1. LiRhSe2 [R-3m]: PET-OMAD-S (machine-learned potential) V/N 17.7 Å³/atom